DFT results

1. lacroixite (NaAlPO₄F): GW (G₀W₀@r²SCAN) computed Eg 9.7 eV
2. SnYLa₂ (P4/mmm): DFT-r2SCAN average Bader charge of La 0.50 e, average Bader charge of Y 0.99 e, average Bader charge of Sn -2.00 e